Simulation summary

Within CCSD(T)//ωB97X-D3(BJ), gaseous In(NMe2) (name: (dimethylamido)indium) (remark: not checked against measurements; more diffuse functions might bind the anion more) is found to have an EA_ad of 0.14 eV and a vertical photodetachment energy of the anion of 0.13 eV. the gas-phase dissociative ionization e⁻ + Si(vinyl)F2 → SiF2⁺ + C2H3 + 2 e⁻ was studied in r2SCAN-D4//ωB97X-D3(BJ) (remark: not checked against measurements), where its 0 K thermochemical threshold energy equals 12.68 eV. fluorine substituting for oxygen in amorphous indium zinc oxide with In:Zn = 1:1 (charge +1, as a fluoride ion, with F bonded to Zn at 1.98 Å, Zn at 2.02 Å, In at 2.26 Å) was studied in r²SCAN (remark: a learned potential made the glass), where its highest harmonic vibrational frequency of the defect atoms (host fixed) equals 388 cm-1 and its Bader effective charge of that F equals -0.79 e. NH2 on an a-SiO2 surface with an OH density of 4.1 nm⁻² (molecularly adsorbed at 0.69 per nm²) was studied in RPBE-D3//r2SCAN+rVV10 (remark: the same calculation in r2SCAN+rVV10 missed its lab check; one small patch, and a learned potential made the glass; the surface is metastable, as it has a lower form), where its adsorption energy (negative if bound) equals -0.68 eV. Within PBE0-D3(BJ) on r2SCAN+rVV10 geometries, the reaction P-O + NH3 → P-NH2 + H-O of one molecule with one P-O bond in BPSG with an atomic ratio B:P:Si = 3:2:14 (modeled as Si28B6P4O75) (on average for 3 bonds taken as representative) (remark: the same calculation in r2SCAN+rVV10 missed its lab check on reaction energies; the glass is a bond-switching model) is found to have a net reaction energy E_rxn (reference: molecule in vacuum and empty glass matrix, negative values favorable) of 0.03 eV. the gas-phase dissociative electron attachment e⁻ + P(NMe2)2 → P(NMe2) + NMe2⁻ was studied in r2SCAN-D4//ωB97X-D3(BJ) (remark: not checked against measurements), where its 0 K thermochemical threshold energy equals 2.23 eV. The vacancy-vacancy pair (VO–VO) in MgO (charge 0, atom: Mg with 4 O at 2.10 to 2.12 Å, 2.1 Å from the defect) was studied in PBEsol ΔSCF on r2SCAN geometries (remark: such values missed their lab check, which had only other elements; the frozen core may make Mg's shifts 10 to 20% too large), where its Mg 2p core-level shift relative to the perfect crystal equals -0.59 eV. A freestanding NW (wire axis ∥ [010], D = 0.81 nm) of orthorhombic TiSi2 (Fddd) (a < b < c setting, 30 atoms per wire unit cell, composition Ti10Si20) was studied in r²SCAN (remark: partly reconstructed from the ideal cut; magnetic here, unlike the bulk, perhaps spuriously; functionals differ widely on its moments), where its electronic density of states at the Fermi energy, N(E_F) equals 0.298 states/(eV atom). A phosphorus atom occupying an oxygen lattice site (PO) in rutile (TiO2) was studied in DD-RSH-CAM (remark: a charge may not be stable; this method missed its lab check), where its (+4/+5) level relative to the valence band maximum equals 3.44 eV and its (+4/+5) level's depth below the conduction band minimum equals 0.64 eV. Within r2SCAN+rVV10, tetragonal (P42/nmc) HfO2 with Si on 12.5% of the cation sites, with the dopants filling adjacent cation planes in turn, normal to the polar phase's a axis (stress-free, Hf28Si4O64 cell) (remark: the tetragonal cell is distorted, and is tetragonal only on average) is found to have a mean Bader charge on Si atoms of 3.31 e, a mean Bader charge on Hf atoms of 2.74 e and a mean Bader charge on O atoms of -1.40 e. Within scalar-relativistic r2SCAN, an isolated pair of neutral Cr and Sb atoms (lowest electronic state found, positive if the Sb end is positive) is found to have a dipole moment function μ(R) at R = 1.3 Å of -1.20 D, a dipole moment function μ(R) at R = 1.4 Å of -0.29 D, a dipole moment function μ(R) at R = 1.5 Å of -0.84 D, a dipole moment function μ(R) at R = 1.6 Å of -1.23 D, a dipole moment function μ(R) at R = 1.8 Å of -2.62 D and a dipole moment function μ(R) at R = 2 Å of -3.25 D. Within PBEsol, the step along [010] on the (100) surface of Cu (Fm-3m) (unreconstructed, one layer high, from the vicinal (401) surface with terraces 7.1 Å wide, for the Cu atom with 9 neighbours within 3.03 Å) is found to have an outward relaxation perpendicular to the vicinal surface relative to the bulk-terminated position of 0.03 Å, an average relative bond-length change Δd/d_bulk of -0.3 % and an ε_d − E_F (occupied states only) of -2.55 eV. Within PBE0-D3(BJ)//ωB97X-D3(BJ), the gas-phase dissociative ionization e⁻ + BH2(NEtMe) → BH(NEtMe)⁺ + H + 2 e⁻ (remark: not checked against measurements) is found to have a 0 K thermochemical threshold energy of 10.64 eV. Within CCSD(T)//ωB97X-D3(BJ), gaseous AsF5 (name: arsenic pentafluoride) is found to have a vertical ionization energy of 15.74 eV. the reaction Ir(acac)(CO)2* → Ir(CH3C(O)CC(CH3)O)(CO)2* + H* on Ir(111) precovered with 7.4 Si per nm² (1.61 nm² cell, acac: acetylacetonate) was studied in harmonic transition-state theory on rev-vdW-DF2 (remark: this method missed its lab check on clean surfaces' barriers; may be too fast, as any rise to the separated fragments isn't counted), where its log10(k_1/s⁻¹), forward step, T = 200 °C equals 1.8, its log10(k_1/s⁻¹), forward step, T = 300 °C equals 4.0, its log10(k_1/s⁻¹), forward step, T = 400 °C equals 5.5 and its log10 of the reactive sticking probability at 300 °C equals 0.0. Within r²SCAN, the oxygen-boron pair (O_i–B_C) in 4H-SiC (P63mc) (4H polytype, +1 charge state, C site with 4 Si neighbors at 1.89 Å) (remark: such values missed their lab check; the frozen core may make Si's shifts 10 to 20% too large) is found to have a Si 2p E_B(defective) − E_B(pristine) in the initial-state picture for an atom 2.0 Å from the defect centre of 1.24 eV, a Si 2p E_B(defective) − E_B(pristine) in the initial-state picture for an atom 2.1 Å from the defect centre of 1.28 eV, a ΔE_B(Si 2p) relative to the perfect crystal (initial state, mean of 2 atoms 2.3 Å from the defect centre) of -0.34 eV, a Si 2p E_B(defective) − E_B(pristine) in the initial-state picture for an atom 3.3 Å from the defect centre of 0.55 eV, a Si 2p E_B(defective) − E_B(pristine) in the initial-state picture for an atom 3.5 Å from the defect centre of 0.41 eV and a Si 2p E_B(defective) − E_B(pristine) in the initial-state picture for an atom 4.7 Å from the defect centre of 0.57 eV. An O atom (bonded to 1 In, 1 Ga and 1 Zn; 2.98 Å from the defect) at an O vacancy holding one H (charge -1; as H on metal; the missing O was bonded to 1 In, 2 Ga and 1 Zn; nearest metals Ga at 2.0 Å, Zn at 2.0 Å, Ga at 2.2 Å, In at 2.4 Å and Zn at 3.3 Å) in amorphous InGaZnO4 was studied in r²SCAN (remark: not checked against measurements; a learned potential made the glass; it may ionize in a larger cell; metals trap two of the electrons, and in HSE06 such forms are almost never as stable as charge +1; without the cell's charged background, about 0.2 eV higher per unit of positive charge; with the core hole its sign may differ), where its initial-state O 1s core-level shift (CLS) from the mean O binding energy in the defect-free film equals -0.32 eV and its O 1s binding energy shift without final-state effects, relative to the same atom in the absence of the defect equals -0.19 eV. An O atom (neighbours Ga at 1.97 Å (which has 5 O), In at 2.15 Å (5 O), Ga at 2.15 Å (6 O), In at 2.28 Å (6 O)) in a-InGaO (In:Ga = 1:2) (quenched, defect-free, sample ID 1) was studied in HSE06 ΔSCF on r2SCAN geometries (remark: not checked against measurements; a learned potential made the glass), where its O 1s core-level binding energy shift relative to the O average in the defect-free film equals -0.07 eV. The vacancy-magnesium pair (VO–MgHf) in m-HfO2 (charge +1, spin 1/2, on the O site with 3 Hf at a mean 2.08 Å, about C1 symmetry, nucleus: Hf with 7 O at 2.08 to 2.29 Å, 3.88 Å from the atom with the most spin) was studied in DD-PBE0 on HSE06 geometries (remark: this charge is never the stable one; the isotropic part lacks core polarization), where its ¹⁷⁷Hf Fermi contact hyperfine interaction equals -2.23 MHz and its ¹⁷⁷Hf dipolar HFC A_dip (A∥ = A_iso + 2A_dip) equals -0.06 MHz. the gas-phase ion-pair formation e⁻ + ZnCl(dmae) → ZnCl⁻ + dmae⁺ (rearranged) + e⁻ (dmae: 2-dimethylaminoethoxo) was studied in ωB97M-V//ωB97X-D3(BJ) (remark: not checked against measurements), where its 0 K thermochemical threshold energy equals 6.92 eV. An O atom (bonded to 1 B at 1.42 Å, 1 Ti at 2.06 Å and 1 Hf at 2.12 Å; bonded to the added B; 1.9 Å into the amorphous HfO2 from the electrode's outer plane) at interstitial B (2.4 Å into the amorphous HfO2 from the electrode's outer plane) in a stack of amorphous HfO2 between TiN(001) electrodes with 5.2 more O per nm² was studied in r2SCAN ΔSCF (remark: atoms' shifts narrowly missed their lab check; one small model of the interface; the stack has a lower, rebuilt form; includes a wider rearrangement of the stack), where its ΔBE (O 1s, same atom, with defect minus without) equals 1.63 eV. Within r2SCAN+rVV10 on rescaled rev-vdW-DF2 geometries, H in place of one Si atom 4.4 Å below the Si-terminated tetragonal WSi2(112) surface (H sits at the side of the vacancy, whose formation is included) (remark: the same calculation in rev-vdW-DF2 missed its lab check on pure metals) is found to have a substitution energy (H taken from gaseous ½ H2, Si returned to solid Si) of 2.24 eV. The reaction H2(g) + Cl* → H* + HCl(g) (exchange with a surface group; the two bonds swap partners) at a surface Si atom on Cl-covered Si(001)-2×1, strained by −3.0% in its plane (surface supercell of 2.22 nm²) was studied in HSE06-D3(BJ)//r2SCAN+rVV10 (remark: not checked against measurements), where its reactant adsorption energy (negative if bound) equals -0.04 eV, its E(separated products) − E(separated reactants) equals 0.72 eV, its reaction energy ΔE, separated reactants → adsorbed products (before desorption) equals 0.53 eV and its desorption energy of the gas-phase product equals 0.19 eV. the reaction Co(CO)3(NO)* + O* → Co(CO)2(NO)* + CO2* on Co(0001) was studied in optB88-vdW//rev-vdW-DF2 (remark: this method puts whole depositions too far uphill; a ligand is bound by another atom than usual), where its reaction energy for separately adsorbed reactants and products equals 0.99 eV. the gas-phase dissociative ionization e⁻ + PCl2(NHMe) → PCl(NHMe)⁺ + Cl + 2 e⁻ was studied in ωB97M-V//ωB97X-D3(BJ) (remark: not checked against measurements), where its 0 K thermochemical threshold energy equals 10.37 eV. A surface Mo atom (bonded to 10 Mo, and to Cl of the adsorbate; level with the adsorbate-free surface's top heavy atom; one of 4 alike) beside reacted SiCl2 (split into Si (on Mo) and 2 × Cl (on Mo)) on bare Mo(110) (coverage 0.89 per nm²) was studied in RPBE ΔSCF on r2SCAN+rVV10 geometries (remark: its lab check passed, but had no case like this; other products may be lower), where its Fermi-referenced Mo 3d5/2 XPS binding energy calibrated to a single measured peak equals 227.72 eV and its ΔBE(Mo 3d5/2) vs. the substrate peak equals -0.18 eV. the gas-phase dissociation ZnCl(dmp)⁻ → Zn(dmp)⁻ (rearranged) + Cl (dmp: 3-dimethylaminopropyl) was studied in ωB97M-V//ωB97X-D3(BJ) (remark: not checked against measurements; the ion is at best metastable; a dipole-bound anion wouldn't show in this basis), where its E_diss at 0 K equals 4.17 eV. Within r2SCAN+SOC + Boltzmann transport with a constant mean free path, NaHg (Cmcm) (r2SCAN structure, axes c < a < b) (remark: not checked against measurements) is found to have an orbital magnetoresistance with the field perpendicular to the current (three-axis average, field × mean free path = 100 T nm) of 2.6 %, an orbital magnetoresistance with the field perpendicular to the current (three-axis average, field × mean free path = 1000 T nm) of 65 %, an orbital contribution to the longitudinal magnetoresistance at Bλ = 100 T nm, averaged over x, y and z of 1.1 % and an orbital contribution to the longitudinal magnetoresistance at Bλ = 1000 T nm, averaged over x, y and z of 19 %. The reaction Fe* + HCOOH(g) → Fe(HCOO)* + H* (on O) at a top Fe atom (originally bonded to 5 O) on bare (01-12) surface of α-Fe2O3 (cell area 1.35 nm²) was studied in r2SCAN+rVV10 (remark: not checked against measurements), where its ligand uptake energy (negative = exothermic) equals -2.23 eV. Within PBEsol, polar orthorhombic (Pca21) Hf0.5Zr0.5O2 with Gd on 6.25% of the cation sites and compensating vacancies on 1.56% of the O sites ((001) film at -1% biaxial strain, one quasi-random Hf15Zr15Gd2O63 cell, single domain, axis 1 the long one and 3 along the polarization as counted from fluorite) (remark: not checked against measurements) is found to have an e33 of -1.15 C m⁻², an e31 of -0.89 C m⁻², an e32 of -1.54 C m⁻², an e15 of -0.08 C m⁻² and an e24 of 0.77 C m⁻². The removal of one surface atom as GaCl3(g) on HCl-adsorbed β-Ga2O3(010) (rearranged, initially clean, 15.3 molecules/nm²) (cell area 1.37 nm²) was studied in rev-vdW-DF2//r2SCAN+rVV10 (remark: not checked against measurements; a rebuilt layer, which a real surface needn't reach; an upper bound), where its minimum removal energy over the sites sampled, any ligands coming from the surface equals 1.37 eV. Within r2SCAN ΔSCF, a metal with a share of the trapped electrons at an O vacancy holding one H (charge -1; with two electrons trapped on metals) in a-InGaO (In:Ga = 2:1) (remark: not checked against measurements; a learned potential made the glass; some sites may ionize in a larger cell; most sites are probably less stable than at charge +1) is found to have a site-to-site variation (1σ) in the In 3d core-level shift across the 5 sites where the atom in question is In of 0.21 eV.